Computed values

TM predicts that ScHfMo4 (F-43m, #216) (pressure: 10 GPa) has an electronic DOS in a window of about ±0.2 eV centered on the Fermi energy of 0.709 states/eV per atom.

HISS predicts that CoCuAl2 (Pmc21) (remark: doubtful) has an electronic DOS in a window of about ±0.2 eV centered on the Fermi energy of 0.242 states/eV per atom.

HSE06 hybrid DFT gives BaRuRhP2 (I-4m2, #119) an electronic DOS in a window of about ±0.2 eV centered on the Fermi energy of 0.263 states/eV per atom, a G_H of 57.65 GPa, an aggregate Young's modulus Y (VRH) of 145.4 GPa, a c11 of 235.0 GPa, a c12 of 85.99 GPa and a c13 of 49.84 GPa.

HSE06 hybrid DFT predicts that Cu2AgAl3 (P4/mmm) has an electronic DOS in a window of about ±0.2 eV centered on the Fermi energy of 0.265 states/eV per atom.

DFT (PBEsol) gives L12 ZnPt3 an electronic DOS in a window of about ±0.2 eV centered on the Fermi energy of 0.850 states/eV per atom and a mean Fermi speed of 4.483 10⁵ m/s.

rSCAN gives HfMnAu4 (P4/mmm, #123) (pressure: 4 GPa) an electronic DOS in a window of about ±0.2 eV centered on the Fermi energy of 0.351 states/eV per atom, an electron spin polarization in an energy window around E_F of 15.04 % and a maximum local spin moment of 4.156 Bohr magnetons.

HISS gives MoRh2Al (I4/mmm, #139) an electronic DOS in a window of about ±0.2 eV centered on the Fermi energy of 0.178 states/eV per atom, an electron spin polarization in an energy window around E_F of 33.03 % and a maximum local spin moment of 0.573 Bohr magnetons.

rev-vdW-DF2 predicts that Sr2PdSn3 (Cm, #8) has an electronic DOS in a window of about ±0.2 eV centered on the Fermi energy of 0.440 states/eV per atom.

r2SCAN+SOC gives Zn3GeN (Pm-3m, #221) an electronic DOS in a window of about ±0.2 eV centered on the Fermi energy of 0.418 states/eV per atom.

r2SCAN+D3(BJ) gives La3AlO (Pm-3m, #221) an electronic DOS in a window of about ±0.2 eV centered on the Fermi energy of 0.586 states/eV per atom.

r2SCAN meta-GGA gives Nb2ZnC (P6_3/mmc, #194) (+1% isotropic strain within the (10-10) plane) an electronic DOS in a window of about ±0.2 eV centered on the Fermi energy of 0.331 states/eV per atom, a strain energy of 2.436 meV atom⁻¹ and a mean in-plane stress σ_∥ (positive = tensile) of 2.857 GPa.

DFT-LDA gives Si2Ge3C (Imm2, #44) an electronic DOS in a window of about ±0.2 eV centered on the Fermi energy of 0.043 states/eV per atom.